## zinc monoselenide (ZnSe) [F-43m], (111) intrinsic stacking fault, in-plane biaxial strain of +2% (positive = tensile), periodic array with 45 Å spacing
HSE06 on r²SCAN geometries results
remark: not checked against measurements
computed bandgap of the fault-free crystal: 2.171 eV

## germanium (Ge) [Fd-3m], (111) extrinsic stacking fault, periodic images 52 Å apart
DFT (r2SCAN) results
remark: not checked against measurements
computed bandgap of the fault-free crystal: 0.355 eV

## boron monoarsenide (BAs) [F-43m], (111) intrinsic stacking fault, periodic images 47 Å apart
TASK on r²SCAN geometries results
remark: not checked against measurements
computed bandgap of the fault-free crystal: 1.590 eV

## AlN [P63mc], I3 (T2) stacking fault on (0001), repeated every 50 Å
DFT (r2SCAN) results
remark: not checked against measurements
computed bandgap of the fault-free crystal: 4.906 eV

## zinc telluride (ZnTe) [F-43m], (111) intrinsic stacking fault, periodic images 49 Å apart
DFT (r2SCAN) results
remark: not checked against measurements
computed bandgap of the fault-free crystal: 1.797 eV

## cadmium monosulfide (CdS) [P6_3mc], IDB*-type inversion domain boundary on the (10-10) plane, in-plane biaxial strain of +2% (positive = tensile), periodic array with 28 Å spacing
HSE06 on r²SCAN geometries results
remark: not checked against measurements
computed bandgap of the fault-free crystal: 2.032 eV

## GaP [F-43m], coherent twin boundary on (111), a rotation twin, under 2% compressive biaxial strain in the plane, repeated every 35 Å
TASK on r²SCAN geometries results
remark: not checked against measurements
computed bandgap of the fault-free crystal: 2.169 eV

## carborundum (SiC) [F-43m], (110) antiphase boundary, periodic faults 28 Å apart, after lateral sliding from ideal registry, at −3% strain along the plane normal, accounting for work done against the constant load
DFT (r2SCAN) results
remark: not checked against measurements
computed bandgap of the fault-free crystal: 1.440 eV

## AlP [F-43m], shifted antiphase boundary on (110), after sliding sideways from the ideal structure, repeated every 30 Å
TASK on r²SCAN geometries results
remark: not checked against measurements
computed bandgap of the fault-free crystal: 2.480 eV

## gallium monoarsenide (GaAs) [P6_3mc], (11-20) PSF, periodic array of 1/2[1-101] faults at 30 Å intervals
HSE06 on r²SCAN geometries results
remark: not checked against measurements
computed bandgap of the fault-free crystal: 1.349 eV

## indium mononitride (InN) [P6_3mc], (11-20) PSF, periodic array of 1/2[1-101] faults at 30 Å intervals
DFT (r2SCAN) results
remark: not checked against measurements
computed bandgap of the fault-free crystal: 0.08 eV

## indium monophosphide (InP) [F-43m], coherent twin boundary with (111) as the twin plane, rotational twin, 3% compressive strain normal to the plane, including the work against the corresponding constant stress, periodic images 36 Å apart
HSE06 on r²SCAN geometries results
remark: not checked against measurements
computed bandgap of the fault-free crystal: 1.378 eV

## zinc monosulfide (ZnS) [P6_3mc], I_1 stacking fault on (0001), periodic images 47 Å apart
TASK on r²SCAN geometries results
remark: not checked against measurements
computed bandgap of the fault-free crystal: 4.000 eV

## GaN [P63mc], prismatic stacking fault on (11-20), with a shift of 1/2[1-101], repeated every 30 Å
DFT (r2SCAN) results
remark: not checked against measurements
computed bandgap of the fault-free crystal: 2.367 eV

## C [Fd-3m], coherent twin boundary on (111), under 2% tensile biaxial strain in the plane, repeated every 35 Å
HSE06 on r²SCAN geometries results
remark: not checked against measurements
computed bandgap of the fault-free crystal: 5.177 eV